First-principles data

Calculations on GaInAg2S4 (No. 82) (-1.6% axial strain in the [001] direction) with PET-OMat-S (machine-learned potential) yield an energy relative to the unstrained structure of 0.458 meV/atom and a σ_uniaxial (tensile > 0) of -0.390 GPa. With PET-MAD-S 1.6 (machine-learned potential), we obtain for ordered W0.5Mo0.5O3 (No. 99) (biaxial ε∥ = -1.5%, (001) plane) an energy relative to the unstrained structure of 7.033 meV/atom and an avg. in-plane stress (+ = tension) of -5.256 GPa. With PET-OMAD-S (machine-learned potential), we obtain for monoclinic InGaO3 (C2/m) (+0.8% biaxial strain in the (001) plane) an energy relative to the unstrained structure of 1.350 meV/atom and an avg. in-plane stress (+ = tension) of 2.012 GPa. Calculations on α-AuO2F6 (-3% axial strain in the [100] direction) with rev-vdW-DF2 yield an energy relative to the unstrained structure of 1.215 meV/atom and a σ_uniaxial (tensile > 0) of -0.770 GPa. Calculations on ordered In0.5Ga0.5N (No. 8) (+0.5% axial strain in the [001] direction) with DFT (PBEsol) yield an energy relative to the unstrained structure of 0.170 meV/atom and a σ_uniaxial (tensile > 0) of 0.906 GPa. Calculations on W2S3Se (Cm) (+2% biaxial strain in the (100) plane, other dimensions held) with GFN1-xTB (tight binding) yield an energy relative to the unstrained structure of 9.872 meV/atom and an avg. in-plane stress (+ = tension) of 4.379 GPa. Calculations on eta2-AlCu (C2/m) (-1.2% uniaxial strain along [001]) with PET-MAD-S 1.6 (machine-learned potential) yield an energy relative to the unstrained structure of 0.972 meV/atom and a σ_uniaxial (tensile > 0) of -1.893 GPa. With MACE-MPA-0 (machine-learned potential), we obtain for PdNi7Si8 (Cm) (-3% biaxial strain in the (001) plane) an energy relative to the unstrained structure of 17.81 meV/atom and an avg. in-plane stress (+ = tension) of -7.822 GPa. Calculations on Nb4AlTe8 (F-43m) (+3% biaxial strain in the (111) plane) with PET-OMAD-S (machine-learned potential) yield an energy relative to the unstrained structure of 13.68 meV/atom and an avg. in-plane stress (+ = tension) of 2.757 GPa. Calculations on ordered Sn0.25Si0.75 (No. 156) (+0.8% axial strain in the [11-20] direction) with PBE0 (remark: doubtful: it includes the strain energy of another functional's geometry) yield an energy relative to the unstrained structure of -0.657 meV/atom. With DFT (PBEsol), we obtain for MgZnO2 (R-3m) (-1% uniaxial strain along [11-20]) an energy relative to the unstrained structure of 0.814 meV/atom and a σ_uniaxial (tensile > 0) of -2.561 GPa. With DFT (PBE), we obtain for MgCaH4 (No. 11) ((010)-plane biaxial strain: -2.25%, cell clamped out of plane) an energy relative to the unstrained structure of 3.611 meV/atom and an avg. in-plane stress (+ = tension) of -2.250 GPa. Calculations on SnZnO3 (No. 12) (biaxial ε∥ = +0.8%, (100) plane) with DFT (PBE) yield an energy relative to the unstrained structure of 0.746 meV/atom and an avg. in-plane stress (+ = tension) of 1.314 GPa. Calculations on C15 Laves phase BaPd2 (Fd-3m) (+2.4% biaxial strain in the (001) plane, other dimensions held) with DFT (PBEsol) yield an energy relative to the unstrained structure of 12.36 meV/atom and an avg. in-plane stress (+ = tension) of 4.003 GPa. With MACE-MPA-0 (machine-learned potential), we obtain for Ni8GeSi7 (Cm) (-1.5% biaxial strain in the (001) plane, other dimensions held) an energy relative to the unstrained structure of 6.074 meV/atom and an avg. in-plane stress (+ = tension) of -5.537 GPa. Calculations on SnGe2SiO8 (No. 12) (biaxial ε∥ = -3%, (001) plane) with MACE-MPA-0 (machine-learned potential) yield an energy relative to the unstrained structure of 22.27 meV/atom and an avg. in-plane stress (+ = tension) of -12.21 GPa. With PET-OMat-S (machine-learned potential), we obtain for MoTaN2 (No. 174) (+1% axial strain in the [11-20] direction) an energy relative to the unstrained structure of 1.169 meV/atom and a σ_uniaxial (tensile > 0) of 3.113 GPa. With DFT (PBE), we obtain for Zn2HfSnO6 (R3) (+1.6% biaxial strain in the (10-10) plane, other dimensions held) an energy relative to the unstrained structure of 4.663 meV/atom and an avg. in-plane stress (+ = tension) of 4.243 GPa. With DFT (PBEsol), we obtain for a two-dimensional (2D) nanosheet of Hf3S2Se2Te2 (biaxial strain ε∥ = -1%) an energy relative to the unstrained structure of 2.058 meV/atom and an avg. in-plane σ2D (tension > 0) of -0.755 N/m. Calculations on SrSbP (No. 129) (biaxial ε∥ = +1.6%, (001) plane) with PET-MAD-S 1.6 (machine-learned potential) yield an energy relative to the unstrained structure of 5.647 meV/atom and an avg. in-plane stress (+ = tension) of 1.897 GPa. With rev-vdW-DF2, we obtain for h-BN (biaxial ε∥ = -3%, (0001) plane) an energy relative to the unstrained structure of 59.23 meV/atom and an avg. in-plane stress (+ = tension) of -37.80 GPa. Calculations on ordered WSe1.5S0.5 (No. 8) (biaxial ε∥ = +1.5%, (100) plane) with PET-OMat-S+D3(BJ) (machine-learned potential) yield an energy relative to the unstrained structure of 6.135 meV/atom and an avg. in-plane stress (+ = tension) of 3.320 GPa. With GFN1-xTB (tight binding), we obtain for Ti6HfN7 (No. 12) (under uniaxial strain of -2.4% in the [001] direction, other dimensions fixed) an energy relative to the unstrained structure of 5.634 meV/atom and a σ_uniaxial (tensile > 0) of -9.276 GPa. With GFN1-xTB (tight binding), we obtain for willemite-II Si3N4 (biaxial ε∥ = -3%, (110) plane) an energy relative to the unstrained structure of 24.81 meV/atom and an avg. in-plane stress (+ = tension) of -13.08 GPa. With DFT (r2SCAN), we obtain for a sheet of Sb2SeTe2 (+1.5% uniaxial strain along a shortest lattice vector) an energy relative to the unstrained structure of 1.238 meV/atom and an in-plane uniaxial stress (+ tensile, − compressive) of 0.881 N/m. With r2SCAN+rVV10, we obtain for orthorhombic GeSe (-0.75% axial strain in the [001] direction) an energy relative to the unstrained structure of 0.146 meV/atom and a σ_uniaxial (tensile > 0) of -0.174 GPa. Calculations on PdCo2 (No. 164) (biaxial ε∥ = -1%, (0001) plane) with MEAM (force field) yield an energy relative to the unstrained structure of 2.804 meV/atom and an avg. in-plane stress (+ = tension) of -3.711 GPa. Calculations on ordered Hf0.25Zr0.75O2 (No. 38) ((001)-plane biaxial strain: +1.5%, cell clamped out of plane) with DFT (LDA) (remark: doubtful: it includes the strain energy of another functional's geometry) yield an energy relative to the unstrained structure of 36.70 meV/atom. With SevenNet-l3i5 (machine-learned potential), we obtain for PrBi2O4I (P4/mmm) (+1% uniaxial strain along [100]) an energy relative to the unstrained structure of 0.646 meV/atom and a σ_uniaxial (tensile > 0) of 1.045 GPa. With MACE-MPA-0 (machine-learned potential), we obtain for TaTiBa2O6 (No. 123) ((001)-plane biaxial strain: +1%, cell clamped out of plane) an energy relative to the unstrained structure of 3.239 meV/atom and an avg. in-plane stress (+ = tension) of 3.664 GPa. With DFT (PBEsol), we obtain for a two-dimensional (2D) nanosheet of Bi5SbSeTe8 (uniaxial Δa/a0 = +1.5% at fixed transverse dimensions, with a the shortest lattice vector) an energy relative to the unstrained structure of 1.284 meV/atom and an in-plane uniaxial stress (+ tensile, − compressive) of 0.852 N/m. With DFT (PBE), we obtain for wurtzite AlAs (P63mc) (+3.6% biaxial strain in the (10-10) plane) an energy relative to the unstrained structure of 25.27 meV/atom and an avg. in-plane stress (+ = tension) of 4.587 GPa.